Simulation summary

| Crystal | Space group | System | Method | Remark | Result |
|---|---|---|---|---|---|
| wurtzite AlN | P63mc | Ge on N's site, in its lowest form at each charge | hybrid DFT (HSE06) | not checked against measurements | defect relaxation volume in charge state +1 at E<sub>F</sub> = E<sub>VBM</sub> 17.1 Å³; V<sub>rel</sub> (q = +1, E<sub>F</sub> = CBM) 24.1 Å³; rate of change of the formation energy with equibiaxial tensile strain in (001), charge +1, Fermi level at the top of the valence band -290 meV/%; minimum ∂E<sub>form</sub>/∂ε over orientations, uniaxial tension along [100] with lateral relaxation, charge state +1, Fermi level at E<sub>v</sub> -127 meV/%; max ∂E<sub>form</sub>/∂ε for [100] uniaxial stress, tension positive, maximum taken over orientations, charge state q = +1, ε<sub>F</sub> = VBM -54 meV/% |
| 4H-SiC | P63mc | interstitial Mg, in the lowest form on its migration path | DFT-PBEsol | not checked against measurements | defect relaxation volume in charge state +2 at E<sub>F</sub> = E<sub>VBM</sub> 10.6 Å³; V<sub>rel</sub> (q = +2, E<sub>F</sub> = CBM) 11.0 Å³ |
| TiN | Fm-3m | I interstitial defect (I<sub>i</sub>), minimum-energy configuration, I_N plus kicked-out N, I coordination 6 Ti + 13 N, off-lattice host N | DFT (r2SCAN) | rough, from a coarse k-mesh | relaxation volume 34.6 Å³ |
| α-Al<sub>2</sub>O<sub>3</sub> | R-3c | Co interstitial defect (Co<sub>i</sub>), minimum-energy configuration at every charge state | DFT (r2SCAN) | not checked against measurements | defect relaxation volume in charge state +2 at E<sub>F</sub> = E<sub>VBM</sub> 12.4 Å³; V<sub>rel</sub> (q = +2, E<sub>F</sub> = CBM) 28.3 Å³ |
| beta-Si<sub>3</sub>N<sub>4</sub> | - | B replacing Si (BSi), minimum-energy configuration at every charge state | DD-r²SCAN | not checked against measurements | relaxation volume in charge state 0 -6.1 Å³ |
| Si-I | - | C–vacancy defect pair (CSi–VSi), in the energetically most favorable arrangement on its migration route | DD-r²SCAN | a rival form or path lies close; the same calculation in r2SCAN missed its lab check | defect relaxation volume in charge state -1 at E<sub>F</sub> = E<sub>VBM</sub> -31.5 Å³; V<sub>rel</sub> (q = -1, E<sub>F</sub> = CBM) -28.8 Å³ |
| C | Fd-3m | substitutional Cu atom (CuC), minimum-energy configuration at every charge state | hybrid DFT (HSE06) | - | defect relaxation volume in charge state -1 at E<sub>F</sub> = E<sub>VBM</sub> 9.2 Å³; V<sub>rel</sub> (q = -1, E<sub>F</sub> = CBM) 8.3 Å³; lowest (most negative or least positive) strain derivative of the formation energy among defect orientations, (001) biaxial tension, charge state -1, Fermi level at the valence band maximum -533 meV/%; upper bound over defect orientations of the formation energy change per unit tensile biaxial strain in the (001) plane, charge -1, Fermi level at VBM -444 meV/%; minimum ∂E<sub>form</sub>/∂ε over orientations, uniaxial tension along [110] with lateral relaxation, charge state -1, Fermi level at E<sub>v</sub> -341 meV/%; max ∂E<sub>form</sub>/∂ε for [110] uniaxial stress, tension positive, maximum taken over orientations, charge state q = -1, ε<sub>F</sub> = VBM -187 meV/% |
| monoclinic HfO<sub>2</sub> | - | Au interstitial defect (Au<sub>i</sub>), minimum-energy configuration at every charge state | hybrid DFT (HSE06) | not checked against measurements | defect relaxation volume in charge state +1 at E<sub>F</sub> = E<sub>VBM</sub> 11.7 Å³; V<sub>rel</sub> (q = +1, E<sub>F</sub> = CBM) 11.7 Å³; rate of change of the formation energy with equibiaxial tensile strain in (001), charge +1, Fermi level at the top of the valence band -214 meV/%; strain derivative of the defect formation energy under uniaxial tension along [100], charge state +1, Fermi level at the VBM -41 meV/% |